ωB97M-V/SMD//B3LYP-D4 gives aqueous Si–C hydrolysis by H2O in SiC or SiCO modeled as a Si(CH2SiH3)2(OH)-CH2SiH3 cluster (3 further explicit waters, in pure water, an alternative to the lowest path found, dissociative path) (remark: this method missed its lab check; rough, as a constrained structure stands in for a saddle) a ΔG‡(25 °C, largest rise from reactants or any earlier minimum) of 203.0 kJ/mol.